With r²SCAN, we obtain for Rh3Al (I4/mmm, No. 139) a width of the photon-energy range with hyperbolic dispersion of 0.00 eV and a mean interband ε″ (800–2500 nm) of 61.
Calculations on C8H7IO (Cc) with r2SCAN+rVV10 shifted to the HSE06 gap yield a refractive index for 589 nm light polarised parallel to the b-axis of 1.64, a n(589 nm) at 21° from c of 1.87 and a n (λ = 589 nm, E at 16° to a) of 2.25.
With r2SCAN+U, we obtain for Li2CeMoO4 (I-4m2) an average Bader volume per Li atom of 3.6 Å3, an average Bader volume per Ce atom of 17.0 Å3, an average Bader volume per Mo atom of 13.1 Å3 and an average Bader volume per O atom of 15.5 Å3.
Calculations on K3Sc3TiS8 (R-3m, No. 166) with r²SCAN yield an average net Bader charge per K atom of 0.82 e, an average net Bader charge per Sc atom of 1.89 e, an average net Bader charge per Ti atom of 1.93 e and an average net Bader charge per S atom of -1.25 e.
With r2SCAN+rVV10, we obtain for Cs2Ag2BaCl6 (C2/m, No. 12) a computed minimum direct band gap of 3.57 eV.
Calculations on Cs4AuI3 (Cmmm, No. 65) with r2SCAN+rVV10 yield an effective mass of electrons of 1.10 m0.
With r2SCAN+U, we obtain for Li5Ni3Sn2O10 (P-1, No. 2) an electron effective mass at 17° from [11−1] of 1.1 m0, an electron effective mass at 16° from [101] of 2.7 m0 and an effective mass of electrons (31° from the normal to the a–c plane) of 33 m0.
With r²SCAN, we obtain for Y2Au6In (P-3m1, No. 164) a N_4d(E_F) of Y in states/(eV·Y atom) of 0.78, a N_5d(E_F) of Au in states/(eV·Au atom) of 0.067, a N_5s(E_F) of In in states/(eV·In atom) of 0.099 and a N_5p(E_F) of In in states/(eV·In atom) of 0.42.
With r²SCAN, we obtain for TbRuAsO (P4/nmm, No. 129) a G of 53.1 GPa, a Young's modulus of 138 GPa, a Poisson's ratio σ of 0.30, a mass density of 8.88 g/cm^3, a bulk modulus of 111 GPa and a universal anisotropy index (5G_V/G_R + K_V/K_R − 6) of 0.91.
Calculations on MgSc2MoO6 (P1, No. 1) with HSE06 yield a computed VBM–CBM gap of 1.97 eV.
Calculations on SrNi4Al8 (I4/mmm, No. 139) with r²SCAN yield an unscreened Drude plasma energy of 4.01 eV, a smallest principal Drude plasma energy ħω_p of 3.45 eV, a ħω of the lowest plasmon of 15.95 eV, a percentage of solar radiation absorbed by an opaque slab of 41 %, a visible light transmittance of a 10 nm film of 26 % and a width of the photon-energy range with hyperbolic dispersion of 0.00 eV.
With r²SCAN, we obtain for Rh5GaSn2 (Pbam, No. 55) a Sn 5s orbital occupancy per atom of 1.2, a DOS-weighted average of E − E_F over occupied Sn 5s states of -8.65 eV, a Sn 5p orbital occupancy per atom of 2.4 and a DOS-weighted average of E − E_F over occupied Sn 5p states of -4.43 eV.